Simulation summary

Task: estimate the SevenNet-0 (machine-learned potential) result for tetragonal LaIrGe2Si [I4mm].
Answer: shear modulus (VRH average) 22.11 GPa, Young's modulus (Voigt–Reuss–Hill average) 62.62 GPa, c11 141.7 GPa, c12 106.9 GPa, c13 116.2 GPa and c33 159.8 GPa

Task: estimate the DFT (LDA) result for In2AlN2P [Pm].
Answer: average DOS within approximately ±0.4 eV of the Fermi level 0.061 states/eV per atom

Q: What does r2SCAN+D3(BJ) give for a neutral lutetium vacancy defect (VLu) in a sheet of LuScS2Br2 (calculated in a cell of 36 atoms) (remark: doubtful)?
A: The E_vac − E_F is 7.08 eV.

Task: estimate the DFT-PBEsol result for neutral aluminum on the platinum site (AlPt) in orthorhombic Pt2CuAl6 [Immm] (calculated in a cell of 36 atoms).
Answer: average DOS within approximately ±0.4 eV of the Fermi level 0.360 states/eV per atom